{"compound": "a-In–Ga–Zn–O with cation ratio In:Ga:Zn = 3:1:1", "system": "In atom (bonded to 6 O; 2.31 Å from the defect) at an O vacancy holding one H (charge -1; as H on metal; the missing O was bonded to 2 In and 1 Ga; nearest metals In at 2.0 Å, Ga at 2.2 Å, In at 2.3 Å, In at 3.4 Å and Ga at 3.6 Å)", "method": "LAK on r2SCAN geometries", "remark": "such values missed their lab check, which had only other elements; a learned potential made the glass; metals trap two of the electrons, and in HSE06 such forms are almost never as stable as charge +1; the sign means little, as η is near 1", "¹¹⁵In quadrupolar coupling constant C_Q [MHz]": -235}
{"compound": "a-In–Ga–Zn–O with cation ratio In:Ga:Zn = 2:1:3", "system": "In atom (bonded to 5 O at 2.09 to 2.19 Å), quenched sample no. 5, free of defects", "method": "r2SCAN with semicore states", "remark": "such values missed their lab check, which had only other elements; a learned potential made the glass", "¹¹⁵In quadrupolar coupling constant C_Q [MHz]": 323}
{"compound": "amorphous In-Ga-Zn oxide (In:Ga:Zn = 2:1:1)", "system": "In atom (bonded to 7 O at 2.13 to 2.62 Å), defect-free, quenched sample 8", "method": "r2SCAN with semicore states", "remark": "such values missed their lab check, which had only other elements; a learned potential made the glass", "¹¹⁵In quadrupolar coupling constant C_Q [MHz]": -165}
{"compound": "amorphous In-Zn-O with In:Zn = 5:1", "system": "In atom (bonded to 6 O at 2.13 to 2.30 Å), quenched sample no. 5, free of defects", "method": "LAK on r2SCAN geometries", "remark": "such values missed their lab check, which had only other elements; a learned potential made the glass", "¹¹⁵In quadrupolar coupling constant C_Q [MHz]": 142}
{"compound": "a-In–Ga–Zn–O with cation ratio In:Ga:Zn = 4:1:1", "system": "In atom (bonded to 5 O and 1 H; to 5 O without the defect; 2.02 Å from the defect) at interstitial H (charge -1; as H on metal; nearest metals In at 1.9 Å, In at 2.0 Å, In at 2.7 Å, In at 2.9 Å and In at 3.5 Å)", "method": "LAK on r2SCAN geometries", "remark": "such values missed their lab check, which had only other elements; a learned potential made the glass; usually not the lowest form at this charge", "¹¹⁵In quadrupolar coupling constant C_Q [MHz]": -137}
{"compound": "a-In–Ga–Zn–O with cation ratio In:Ga:Zn = 10:1:1", "system": "In atom (with a share of the trapped electrons; neighbours O at 2.16, 2.19, 2.27 and 2.32 Å; nearest metal In at 2.99 Å; 2.04 Å from the defect) at an O vacancy holding one H (charge -1; as H on metal; the missing O was bonded to 4 In; nearest metals In at 2.0 Å, In at 2.0 Å, In at 2.5 Å, In at 2.5 Å and Zn at 3.4 Å)", "method": "HSE06 on r2SCAN geometries", "remark": "such values missed their lab check, which had only other elements; a learned potential made the glass; it may ionize in a larger cell; metals trap two of the electrons, and in HSE06 such forms are almost never as stable as charge +1", "¹¹⁵In quadrupolar coupling constant C_Q [MHz]": -210, "asymmetry parameter η of the electric field gradient tensor": 0.33}
{"compound": "amorphous In-Zn-O with In:Zn = 2:1", "system": "In atom (with a share of the trapped electrons; neighbours O at 2.11, 2.25, 2.31 and 2.43 Å; nearest metal In at 2.78 Å; 1.88 Å from the defect) at an O vacancy (charge 0; the missing O was bonded to 3 In; nearest metals In at 1.9 Å, In at 2.0 Å, In at 2.5 Å, Zn at 3.0 Å and Zn at 3.1 Å)", "method": "HSE06 on r2SCAN geometries", "remark": "such values missed their lab check, which had only other elements; a learned potential made the glass", "¹¹⁵In quadrupolar coupling constant C_Q [MHz]": -289, "asymmetry parameter η of the electric field gradient tensor": 0.62}
{"compound": "a-InGaZnO₄ (cooling rate 3 K/ps)", "system": "In atom (bonded to 6 O; 3.01 Å from the defect) at interstitial H (charge +1; as a hydroxyl; nearest metals Zn at 2.3 Å, Zn at 2.4 Å, Zn at 2.5 Å, Ga at 2.6 Å and In at 2.9 Å)", "method": "HSE06 on r2SCAN geometries", "remark": "such values missed their lab check, which had only other elements; a learned potential made the glass; includes a lasting rearrangement of the glass", "¹¹⁵In quadrupolar coupling constant C_Q [MHz]": 190}
{"compound": "a-In–Ga–Zn–O with cation ratio In:Ga:Zn = 3:2:1", "system": "In atom (bonded to 5 O; 3.56 Å from the defect) at an O vacancy (charge +2; the missing O was bonded to 4 In; nearest metals In at 2.3 Å, In at 2.4 Å, In at 2.6 Å, In at 2.7 Å and Ga at 3.3 Å)", "method": "LAK on r2SCAN geometries", "remark": "such values missed their lab check, which had only other elements; a learned potential made the glass; the structure isn't a minimum in HSE06", "¹¹⁵In quadrupolar coupling constant C_Q [MHz]": -196}
{"compound": "amorphous In₂O₃", "system": "In atom (bonded to 6 O; to 5 O without the defect; 2.61 Å from the defect) at an O vacancy holding two H (charge +2; as one H on metal and a hydroxyl; the missing O was bonded to 4 In; nearest metals In at 2.1 Å, In at 2.1 Å, In at 2.4 Å, In at 2.6 Å and In at 3.5 Å)", "method": "HSE06 on r2SCAN geometries", "remark": "such values missed their lab check, which had only other elements; a learned potential made the glass", "¹¹⁵In quadrupolar coupling constant C_Q [MHz]": -301}
{"compound": "amorphous In-Ga oxide (In:Ga = 3:1)", "system": "In atom (bonded to 5 O at 2.08 to 2.28 Å), defect-free, quenched sample 5", "method": "r2SCAN with semicore states", "remark": "such values missed their lab check, which had only other elements; a learned potential made the glass", "¹¹⁵In quadrupolar coupling constant C_Q [MHz]": 158}
{"compound": "amorphous In-Ga-Zn oxide (In:Ga:Zn = 5:1:3)", "system": "In atom (bonded to 5 O at 2.05 to 2.21 Å), defect-free, quenched sample 6", "method": "LAK on r2SCAN geometries", "remark": "such values missed their lab check, which had only other elements; a learned potential made the glass", "¹¹⁵In quadrupolar coupling constant C_Q [MHz]": -175}
{"compound": "amorphous In-Ga-O with In:Ga = 2:1", "system": "In atom (bonded to 5 O at 2.06 to 2.22 Å), quenched sample no. 5, free of defects", "method": "LAK on r2SCAN geometries", "remark": "such values missed their lab check, which had only other elements; a learned potential made the glass", "¹¹⁵In quadrupolar coupling constant C_Q [MHz]": 159}
{"compound": "amorphous In-Zn-O with In:Zn = 1:2", "system": "In atom (bonded to 6 O at 2.09 to 2.41 Å), quenched sample no. 4, free of defects", "method": "LAK on r2SCAN geometries", "remark": "such values missed their lab check, which had only other elements; a learned potential made the glass", "¹¹⁵In quadrupolar coupling constant C_Q [MHz]": 329}
{"compound": "amorphous In-Zn-O with In:Zn = 1:3", "system": "In atom (with a share of the trapped electrons; neighbours O at 2.10, 2.13, 2.26, 2.36 and 2.36 Å; nearest metal Zn at 3.00 Å; 2.18 Å from the defect) at an O vacancy (charge 0; the missing O was bonded to 2 In and 2 Zn; nearest metals Zn at 1.8 Å, In at 2.2 Å, In at 2.2 Å, Zn at 2.4 Å and Zn at 3.1 Å)", "method": "HSE06 on r2SCAN geometries", "remark": "such values missed their lab check, which had only other elements; a learned potential made the glass; it may ionize in a larger cell", "¹¹⁵In quadrupolar coupling constant C_Q [MHz]": -307, "asymmetry parameter η of the electric field gradient tensor": 0.56}
{"compound": "amorphous In-Ga-O with In:Ga = 1:1", "system": "In atom (bonded to 6 O at 2.13 to 2.29 Å), quenched sample no. 8, free of defects", "method": "r2SCAN with semicore states", "remark": "such values missed their lab check, which had only other elements; a learned potential made the glass", "¹¹⁵In quadrupolar coupling constant C_Q [MHz]": 159}
{"compound": "amorphous In-Ga-O with In:Ga = 1:2", "system": "In atom (bonded to 6 O; 3.47 Å from the defect) at an O vacancy holding one H (charge -1; as H on metal; the missing O was bonded to 1 In and 3 Ga; nearest metals Ga at 1.4 Å, Ga at 2.0 Å, Ga at 2.3 Å, In at 3.1 Å and Ga at 3.3 Å)", "method": "HSE06 on r2SCAN geometries", "remark": "such values missed their lab check, which had only other elements; a learned potential made the glass; metals trap two of the electrons, and in HSE06 such forms are almost never as stable as charge +1", "¹¹⁵In quadrupolar coupling constant C_Q [MHz]": -224}
{"compound": "a-In–Ga–Zn–O with cation ratio In:Ga:Zn = 1:4:1", "system": "In atom (with a share of the trapped electrons; neighbours O at 2.15, 2.16, 2.23 and 2.32 Å; nearest metal Ga at 2.97 Å; 1.83 Å from the defect) at an O vacancy (charge 0; the missing O was bonded to 1 In and 2 Ga; nearest metals Ga at 1.8 Å, In at 1.8 Å, Ga at 2.6 Å, Ga at 3.3 Å and Ga at 3.3 Å)", "method": "HSE06 on r2SCAN geometries", "remark": "such values missed their lab check, which had only other elements; a learned potential made the glass", "¹¹⁵In quadrupolar coupling constant C_Q [MHz]": -103, "asymmetry parameter η of the electric field gradient tensor": 0.45}
{"compound": "amorphous In-Zn-O with In:Zn = 1:1", "system": "In atom (bonded to 5 O; 3.35 Å from the defect) at an O vacancy (charge +2; the missing O was bonded to 1 In and 2 Zn; nearest metals Zn at 2.1 Å, Zn at 2.1 Å, In at 2.5 Å, In at 3.4 Å and Zn at 3.5 Å)", "method": "r²SCAN", "remark": "such values missed their lab check, which had only other elements; a learned potential made the glass", "¹¹⁵In quadrupolar coupling constant C_Q [MHz]": -126, "asymmetry parameter η of the electric field gradient tensor": 0.60}
{"compound": "amorphous In-Zn oxide (In:Zn = 1:5)", "system": "In atom (bonded to 5 O; 3.51 Å from the defect) at an O vacancy (charge +2; the missing O was bonded to 2 In and 2 Zn; nearest metals In at 2.4 Å, In at 2.5 Å, Zn at 2.6 Å, Zn at 2.6 Å and Zn at 3.4 Å)", "method": "HSE06 on r2SCAN geometries", "remark": "such values missed their lab check, which had only other elements; a learned potential made the glass", "¹¹⁵In quadrupolar coupling constant C_Q [MHz]": 260}
{"compound": "amorphous In-Ga-Zn oxide (In:Ga:Zn = 2:3:1)", "system": "In atom (bonded to 5 O; 3.20 Å from the defect) at interstitial H (charge -1; as a hydroxyl; nearest metals Ga at 2.5 Å, In at 2.6 Å, In at 2.7 Å, In at 3.0 Å and In at 3.2 Å)", "method": "LAK on r2SCAN geometries", "remark": "such values missed their lab check, which had only other elements; a learned potential made the glass; it may ionize in a larger cell; metals trap two of the electrons, and in HSE06 such forms are almost never as stable as charge +1; the sign means little, as η is near 1", "¹¹⁵In quadrupolar coupling constant C_Q [MHz]": -117}